HSE06 run on TlRbLa2O4 (space group P-6m2), on the lattice of CsRbLa2O4 finished: theoretical band gap = 2.96 eV
HSE06+D3(BJ) run on CH2ClI (space group Pna21), +1% biaxial strain in the (001) plane, other dimensions held finished: electron effective mass = 1.33 m_e
PBEsol run on Mg2Ti2Ir2InAl (space group P-4m2) (remark: doubtful: two programs disagree under PBEsol) finished: electron effective mass = 1.67 m_e
PBEsol run on Sr2ZrTaO6 (space group Fm-3m), on the lattice of Ba2ZrTaO6 finished: Poisson's ratio (Hill average) = 0.288, longitudinal speed of sound in a polycrystal = 6.249 km/s, transverse speed of sound in a polycrystal = 3.409 km/s, elastic Debye temperature = 469.3 K